Simulation summary

Li2PbF6 in P-31m | r2SCAN+rVV10 | hole effective mass in the heaviest direction 15.81 m_0 | vertical energy spacing from the valence band edge to the next band below 0.44 eV | minimum energy separation to the next conduction band for states near the CBM 5.00 eV | smallest energy separation to the next band among states near the valence band maximum 0.00 eV
LiBiS2 in I41/amd | r2SCAN+rVV10 | calculated density 5.46 g/cm^3 | decomposition energy (negative if stable) 13 meV/atom | cohesive energy 3.42 eV/atom
rhombohedral MgSnCl6 in R-3, rhombohedral | r2SCAN+rVV10 | net magnetic moment μ 0.00 μB per atom
B2 YPd, (2 1 1) slab | PBE | γ_surf 1.10 J/m²
cubic Mn3InC in Pm-3m, cubic | r²SCAN | enthalpy of formation -0.11 eV/atom
Si: the Si(001) surface with 2 F and 2 O added, structure 44c237 | r²SCAN | energy relative to the starting structure -2.13 eV
GaSb doped with beryllium (10^17.3 cm⁻³) and boron (10^19.2 cm⁻³) and annealed at 700 °C following growth at 700 °C in 10^−1 bar of hydrogen with anion share 0.5 | VASP (PBEsol with hybrid band edges) (remark: in holes, at the solubility limit) | common logarithm of the doping limit per cubic centimetre 19.34
isolated Sb atom in bulk Cu subjected to −0.8 GPa at 800 °C | VASP (PBE) (remark: positive pressure is hydrostatic tension) | impurity–vacancy binding energy 0.522 eV | activation barrier for impurity exchange with a neighbouring vacancy 0.445 eV | solute relaxation volume 12.3 Å3 | log₁₀ D_solute (cm²/s) -8.795